| Crystal | Space group | Case | Functional | Remark | Result |
|---|---|---|---|---|---|
| rhombohedral Bi₂Se₃ | R3̄m | C_Bi | HSE06 + a hydrogenic model with r²SCAN's band mass | spin-orbit coupling matters here, and is left out; this method missed its lab check | transition level above valence band (+1/0) 0.84 eV; transition level below conduction band (+1/0) 0.00 eV |
| Ru on Mo's site beside an adatom of H in free-standing monolayer 2H-MoS2 | - | - | r²SCAN+rVV10 + SOC | such values missed their lab check | transition level above valence band (+1/0) 0.79 eV; transition level below conduction band (+1/0) 0.93 eV; transition level relative to the vacuum level (+1/0) -5.33 eV; transition level above valence band (0/-1) 1.64 eV; transition level below conduction band (0/-1) 0.09 eV; transition level relative to the vacuum level (0/-1) -4.48 eV |
| quartz (SiO₂) | P3₂21 | Ga_Si–Kᵢ complex, in its lowest form at each charge | HSE | not checked against measurements | transition level above valence band (+1/0) 0.61 eV |
| beta-Ga₂O₃ | C2/m | C_O–Zn_Ga complex, in its lowest form at each charge | r²SCAN | not checked against measurements | transition level above valence band (+3/0) 1.93 eV; pressure coefficient of the transition level's height above the valence band (+3/0) 0 meV/GPa; pressure coefficient of the transition level's depth below the conduction band (+3/0) 45 meV/GPa |